DFT results

## α-Al2O3
HSE06 (partly with r2SCAN force constants) + Boltzmann transport (3- and 4-phonon and isotope scattering) results
remark: not checked against measurements
lattice thermal conductivity at 300 K (perpendicular to c): 36.8 W/(m K)
lattice thermal conductivity at 300 K (along c): 38.5 W/(m K)
experimental value: thermal conductivity 33 W/(m K) (α, corundum, single crystal, along c, undoped)

## first intermediate in the aqueous cleavage of the Si-N bond of Si(OH)3-NHSiH3 (a cluster model of silicon nitride) by water (helped by H2PO4⁻), 3 further explicit waters, etchant at 1 mol/L, associative path; at this point: adduct
ωB97M-V/SMD//B3LYP-D4 results
Si-N Wiberg bond order (bond to the leaving group): 0.42
intrinsic atomic orbital charge on the central Si: 1.85 e
intrinsic atomic orbital charge on the leaving N: -0.94 e